r²SCAN+rVV10 predicts that the etch step F2(g) → 2 F (together on a further Ge), with the surface's Ge-Ge parted (the first reaction of F2 near the Ge-Ge dimer bond of (*Ge)2(*GeH)GeF) on Ge(100)-(2×1), with one H on each dimer atom (1.28 nm² cell) (remark: a state is metallic, and so sensitive to the k-mesh; a state may be no true minimum; a structure isn't fully relaxed) has a zero-point vibrational energy (ZPVE) correction to the pre-reaction adsorption energy of 0 eV.

hybrid DFT (HSE06) gives extra O atom at an interstitial site near the amorphous La2O3/amorphous SiO2 interface (at a depth of 5.3 Å in amorphous La2O3 from interface 1, bonded to 3 La + 1 O for q = +2 and to 4 La for q = -2) (remark: one site in one model) a net magnetic moment (spin only) in charge state -1 of 1 μB, a shortest bond length of the O atom, to La, charge state -1 of 2.321 Å, an IAO partial charge on O (charge state -1) of -0.64 e and a largest atomic Hirshfeld spin population, on O, charge state -1 of 0.63 μB.

PW6B95-D3(BJ)//ωB97X-D3(BJ) gives the ligand redistribution HfH(CH3O)3(g) + AlH3(g) → HfH2(CH3O)2(g) + AlH2(CH3O)(g) (remark: not checked against measurements) a heat of reaction ΔH at 298 K of 48.2 kJ mol⁻¹.

DFT-PBEsol gives a foreign Zn atom on the (111) crystal face of cubic Cu (space group Fm-3m, No. 225) (substitutional Zn in the topmost Cu layer at the base of a close-packed step (type B, triangular microfacet), Zn–Zn spacing 7.6 Å along the step, unreconstructed vicinal (332) with 11.7 Å terraces) a vertical distance above the unrelaxed step edge of -2.03 Å, an in-plane offset Δx from the unrelaxed step edge in the step-down direction of 0.82 Å and a nearest Zn–Cu separation of 2.48 Å.

r²SCAN with semicore states gives a Zn atom (bonded to 4 O at 1.95 to 2.16 Å) in a-Ga-Zn-O (cation ratio Ga:Zn = 1:5) (non-defective cell, melt-quench realization 5) (remark: such values missed their lab check; a learned potential made the glass) a ⁶⁷Zn quadrupole coupling C_Q (eQV_zz/h) of 27.6 MHz.

DFT (r2SCAN) gives an O atom (bonded to 3 In; 2.89 Å from the defect) at an O vacancy (charge +2; the missing O was bonded to 2 In and 1 Zn; nearest metals Zn at 1.9 Å, In at 2.2 Å, In at 2.3 Å, In at 3.2 Å and In at 3.5 Å) in amorphous mixed oxide of indium, gallium and zinc in the atomic proportions 10:1:1 (remark: not checked against measurements; a learned potential made the glass; without the cell's charged background, about 0.2 eV higher per unit of positive charge; with the core hole its sign may differ) an O 1s BE shift (initial state only) vs. mean O BE of the defect-free film of 0.07 eV and an initial-state O 1s core-level binding energy shift relative to the same atom in the defect-free structure of 0.38 eV.

DFT (r2SCAN) gives one Ni atom inserted into an a-C:H network containing 36% hydrogen (in charge state +2, E_F = (E_VBM + E_CBM)/2, averaged over the most favourable site per cell) (remark: not checked against measurements; the glass is a bond-switching model; charge or spin leaves the guest in some cells; an electronic state is unsure) a dissolution energy relative to bulk Ni of 4.76 eV and a solution energy relative to an isolated Ni atom of 0.16 eV.

r²SCAN on r²SCAN+rVV10 geometries gives the reaction Si-H + NH3 → Si-NH2 + H2 of one molecule with one Si-H bond in Si-rich hydrogenated amorphous silicon nitride (a-SiN:H, 13 at.% H, Si52N56H16 supercell) (representative 1.49 Å bond, attacked Si with 1 H, 2 N and 1 Si neighbours, leaving H with 1 Si neighbours) (remark: barely checked against measurements; the glass is a bond-switching model; probably about 0.2 eV too low, to judge by coupled cluster on molecules; a higher saddle may lie on the way) a transition-state energy relative to the gas-phase molecule and pristine glass of 1.76 eV and an activation barrier ΔE‡ referenced to the molecule's most stable precursor state at the bond of 0.50 eV.

DFT (r2SCAN) gives cubic AlNi3 (space group Pm-3m, No. 221) (L1_2 structure, uniaxial tension along [110], all other stress components relaxed) (remark: not checked against measurements) an ε_eng at peak tensile stress of 8.4 %.

rev-vdW-DF2 predicts that the band of the Si-O stretch of OH bonded to Hf and Si (one mode per cell) at the reacting site after the step O-HfCl3* + H2S → O-HfCl2(SH)* + HCl (earlier: HfCl4 binds at O-H and loses Cl as HCl) on α-cristobalite SiO2(101) with 4.9 single silanols per nm² (1.6 nm² cell) (remark: the product may have lower forms) has an average interatomic distance in the bonds that stretch of 1.690 Å.

ωB97M-V/SMD//B3LYP-D4 with 12 explicit outer waters and a learned potential's vibrations predicts that the aqueous conversion of [Zr(C9H6NO)(OH)(H2O)4]²⁺ (capped trigonal prismatic, singlet, ligand bound by 1 phenolic O and 1 ring N) to [Zr(C9H7NO)(OH)2(H2O)5]²⁺ (dodecahedral, singlet, ligand bound by 1 phenolic O, protonated at ring N) (balanced by liquid water; ligand, in any protonation state: 8-hydroxyquinolinate) (remark: not checked against measurements; unsure by about 10 kJ/mol) has a standard-state Gibbs free energy change (25 °C) of 21.0 kJ mol⁻¹.

RPBE-D3//r²SCAN+rVV10 predicts that pyridine adsorbed on diamond(111), with one H on each top C atom (molecular adsorbate, areal density 1.14 nm⁻²) (remark: not checked against measurements) has an E_ad (negative values indicate attraction to the surface) of -0.38 eV.

DFT (r2SCAN) predicts that Nb at the Ru(0001)/Ta-terminated WC-type TaN(0001) coincidence interface (most stable site, solute coverage 1 atom per 1.01 nm², 16:13 coincidence cell, 13.9° rotation, TaN strained 2.2% and 2.2%) (remark: an idealized interface, with no sites tried inside the TaN) has a r_min(Nb–Ru) measured from the solute of 2.62 Å, a Q_Bader(Nb solute) of 1.33 e, a Hirshfeld magnetic moment of the niobium solute of 0.00 μB and a Voronoi volume of the Nb solute of 14.2 Å³.

rev-vdW-DF2 gives subsurface O_i in Pd(111) (weakest-bound O at 15.1 atoms/nm² (9/cell), most stable site at 2.15–4.3 Å depth, others still adsorbed) (remark: metastable, as a structure with a displaced host atom lies over 1 eV lower) a signed vertical distance of O above the clean slab's top atoms of -3.76 Å, a distance between O and the closest Pd atom of 1.94 Å, a minimum separation between this O and the remaining O adatoms of 5.38 Å and an AIM atomic charge q_O of -0.71 e.

DFT (r2SCAN) gives an O atom (bonded to 2 In and 1 Ga; 2.86 Å from the defect) at interstitial H (charge -1; as a hydroxyl; nearest metals In at 2.4 Å, In at 2.7 Å, In at 2.7 Å, In at 3.0 Å and Ga at 3.2 Å) in amorphous mixed oxide of indium, gallium and zinc in the atomic proportions 3:1:1 (remark: such values missed their lab check; a learned potential made the glass; the structure isn't a minimum in HSE06; it may ionize in a larger cell; metals trap two of the electrons, and in HSE06 such forms are almost never as stable as charge +1; the sign means little, as η is near 1) a nuclear quadrupole coupling constant C_Q of ¹⁷O of -4.49 MHz and an EFG tensor asymmetry of 0.90.

DD-PBE0 on HSE06 geometries predicts that a pair made of a H interstitial and Nb replacing Hf (H_i–Nb_Hf) in monoclinic HfO2 (space group P21/c, No. 14) (charge -1, spin 1/2, about C1 symmetry, nucleus: O with 2 Hf at 2.01 to 2.09 Å, 1 Nb at 2.10 Å and 1 H at 2.13 Å, 2.1 Å from the atom with the most spin) has an isotropic ¹⁷O HFCC of 2.59 MHz, a ¹⁷O dipolar hyperfine coupling T (A∥ = a_iso + 2T) of -4.14 MHz, a ¹⁷O quadrupole coupling constant of -1.97 MHz and a Voronoi atomic spin population ρ of 0.035 electrons.

HSE06 ΔSCF on r²SCAN+rVV10 geometries gives a Ta atom (in F5Ta; bonded to 5 F, and to Cl of the surface) of reacted TaF5 (turned into ClF5Ta (with Cl from the slab, on Si)) on Cl/Si(100)-(2×1) (1 ML, one Cl per dimer atom) (0.85 nm⁻² coverage) (remark: not checked against measurements; other products may be lower; less sure, as electrons probably drifted into a level that the hole pulls down; less sure for a transition metal in a compound) a ΔE_B(Ta 4f7/2) relative to Ta bound to 5 F in TaF5(g) of -2.52 eV.

r²SCAN+rVV10 gives the reaction Ni* + DME(g) → Ni(DME)* (DME = 1,2-dimethoxyethane) at the added Ni atom (originally bonded to 4 Cl) on NiCl2(10-14) surface with one added formula unit of NiCl2 (1.44 nm² supercell) (remark: not checked against measurements) an energy change on ligand uptake of -1.74 eV.

RPBE//r²SCAN+rVV10 gives SrO-terminated tetragonal SrTiO3(001), hydroxylated and reconstructed, with bridging OH (two Sr each) and lattice OH, and Br in place of 3.3 OH per nm² (1.21 nm² supercell) a modification-induced vacuum level shift, measured against the potential deep inside the slab of 2.78 eV.

PBEsol on r²SCAN geometries gives Bi impurity in hexagonal NbSi2 (space group P6222, No. 180) (element-rich limits at μ_i = μ_i(pure element) or where a vacancy formation energy reaches zero, other compounds neglected) (remark: the same calculation in r2SCAN missed its lab check) a Q (V_Si mechanism, equilibrium, Nb-rich, from the most stable site) of 2.23 eV and an equilibrium activation energy for diffusion by the Si vacancy mechanism, relative to its most stable site (Si-rich limit) of 3.22 eV.

DFT-PBEsol gives Fe_6 cluster on the clean RuO2(110) surface (unreacted with the surface) (remark: the same calculation in r2SCAN+rVV10 missed its lab check; rests on an intact structure that is metastable against reacting with the surface; the slab's magnetism may be an artefact) an energy difference between heaped or upright and flat-lying structures (former minus latter) of 0.25 eV.

DFT (LDA) gives polar orthorhombic ZrO2 (space group Pca2_1) with 6.25% of the cations replaced by Y and 6.25% by V (zero stress, single Zr28Y2V2O64 SQS, homogeneous polarization switching via the tetragonal phase) (remark: not checked against measurements) an energy difference between the reversed and initial states at fixed dopant positions of -1.7 meV per formula unit and a P_s = ΔP/2 along the c axis of 46.5 μC/cm2.

DFT (r2SCAN) gives an ordered alloy with Al substituting for 1 of 8 Ti atoms in TiN (space group Fm-3m, No. 225) (neutral Ti7AlN8 cell of symmetry Fm-3m) a lattice constant a_avg expressed for the parent unit cell of 4.212 Å.

ωB97X-D3(BJ) gives the reactant complex of the gas-phase ligand exchange TaH3Cp2 + Al(CH3)3 → TaH2(CH3)Cp2 + AlH(CH3)2 (spin multiplicity 1) a r_Ta–H (bond cleaved in the reaction) of 1.78 Å, a MBO of the Ta–H bond that breaks in the reaction of 0.68, a r_Al–C (bond cleaved in the reaction) of 1.98 Å, a MBO of the Al–C bond that breaks in the reaction of 1.03, a r_Ta–C (bond formed during the reaction) of 4.02 Å and a Mayer bond index of the Ta-C bond that the reaction creates of 0.00.